r2SCAN shifted to the HSE06 gap predicts that CuSbO3F in P-1 has a refractive index at 589 nm for light polarized at 39° to a of 1.90, a refractive index for 589 nm light polarised at an angle of 47° to the b-axis of 2.04 and a n at 589 nm along the indicatrix axis 15° from the crystallographic c axis of 2.24. r2SCAN predicts that Cu3HfSc2 in Cmmm has a main component Vzz of the EFG tensor at Sc of 0.57 ×10²¹ V/m², a Sc-site field-gradient asymmetry parameter of 0.86, an abs(CQ) for Sc of 3.04 MHz, a highest NQR transition frequency for Sc of 0.599 MHz, a main component Vzz of the EFG tensor at Hf of -6.33 ×10²¹ V/m² and a Hf-site field-gradient asymmetry parameter of 0.56. r2SCAN+U shifted to the HSE06 gap gives BiCoO6RuSr in Pc a long-wavelength index of refraction of 2.64, a high-frequency dielectric constant of 6.96, an index of refraction n for 589 nm light of 3.23, a long-wavelength Δn of 0.120, an optical birefringence at 589 nm of 0.172 and a photon energy at which the direct absorption coefficient reaches 1 μm⁻¹ of 2.11 eV. r2SCAN gives Ag5Ba2Zn3 in P-4m2 a Ba 5p orbital occupancy per atom of 6.0, a barycentre of the filled part of the Ba 5p band referenced to the Fermi energy of -13.89 eV, an Ag 4d orbital occupancy per atom of 9.9, a barycentre of the filled part of the Ag 4d band referenced to the Fermi energy of -4.90 eV, a Zn 3d orbital occupancy per atom of 10 and a barycentre of the filled part of the Zn 3d band referenced to the Fermi energy of -7.39 eV. r2SCAN+rVV10 predicts that Ca2Sn2Se5 in Cmc21 has a CBM effective mass of 0.20 mₑ. r2SCAN+rVV10 gives CrSe2 in P63/mmc a shortest Cr–Se bond length of 2.47 angstrom. r2SCAN + SOC predicts that F2N2O4Xe in P-1 has a valence-band spin splitting Δv of 0.00 meV, a k-linear spin-splitting coefficient of the valence band of 0.00 eV Å, a SOC-induced conduction-band spin splitting of 0.00 meV and a conduction-band spin-splitting coefficient α of 0.00 eV Å. r2SCAN gives CoNbRuSc in P4mm a G of 78.6 GPa, an E of 202 GPa, a Poisson coefficient of 0.29, a D_calc of 7.89 g/cm3, an inverse volume compressibility of 157 GPa and a universal anisotropy index A^U of 0.05. r2SCAN gives Pd3InAl2 in P4/mmm an interband contribution to ε2 at 0.5 eV of 19, an interband contribution to ε2 at 0.75 eV of 12, an interband contribution to ε2 at 1 eV of 11, an interband contribution to ε2 at 1.25 eV of 8.1, an interband contribution to ε2 at 1.5 eV of 6.0 and an interband contribution to ε2 at 2 eV of 4.4. r2SCAN gives CuLaSi3Sr in Fmmm an incompressibility of 80 GPa. r2SCAN gives Cl2Cu3O6Se2 in P-1 a VB1–VB2 splitting in the spin channel of the VBM of 0.06 eV. r2SCAN predicts that BaNb2As2 in I4/mmm has a dip position in the reflection spectrum of 600 nm and a reflectance at the dip of 36 %. r2SCAN gives MgPd3Sn in C2/c a main component Vzz of the EFG tensor at Mg of 0.11 ×10²¹ V/m², a Mg-site field-gradient asymmetry parameter of 0.14, an abs(CQ) for Mg of 0.545 MHz, a highest NQR transition frequency for Mg of 0.163 MHz, a main component Vzz of the EFG tensor at Sn of 2.60 ×10²¹ V/m² and a Sn-site field-gradient asymmetry parameter of 0.29. r2SCAN+rVV10 gives C24H16O4 in C2 an energy offset between the first and second valence bands of 0.09 eV. r2SCAN gives F5HgZn in C2/c a mean Bader atomic volume of mercury of 15.9 Å3, a mean Bader atomic volume of zinc of 7.9 Å3 and a mean Bader atomic volume of fluorine of 14.8 Å3. r2SCAN gives In4S3 in Pnnm a r²SCAN bandgap excluding SOC of 0.78 eV. r2SCAN+rVV10 gives AgSb6Te10 in R-3m an enthalpy of formation of -0.12 eV per atom. HSE06 gives C15H13BrN2O in P21 a calculated minimum direct band gap of 4.29 eV and a bandgap calculated with spin–orbit coupling (SOC) of 4.21 eV. r2SCAN+rVV10 predicts that Br4CaCs2 in I4/mmm has a CBM effective mass of 0.39 mₑ. r2SCAN predicts that O8RbSe2Y in P-3 has a main component Vzz of the EFG tensor at Rb of 2.93 ×10²¹ V/m², a Rb-site field-gradient asymmetry parameter of 0.00, an abs(CQ) for Rb of 9.46 MHz, a highest NQR transition frequency for Rb of 4.73 MHz, a main component Vzz of the EFG tensor at Y of -3.59 ×10²¹ V/m² and an Y-site field-gradient asymmetry parameter of 0.00. r2SCAN+U predicts that Fr2Cu3NiF10 in P-1 has a μ_0M_s of 0.046 T. r2SCAN predicts that Cs2H3O8PSe in P21/c has a [10−1] hole mass of 45 mₑ. r2SCAN+U gives Ba3ScNp2O9 in Cm a maximum spin moment within an atomic sphere of 2.53 μB. r2SCAN predicts that Ca2Li3O6Ru in C2/m has a cell volume per atom of 11.1 Å^3/atom.